Computed values

| Crystal | Symmetry | Functional | Electron effective mass [m₀] |
|---|---|---|---|
| TlNiVBr6 | C2 | r²SCAN+U+rVV10 | 16.00 |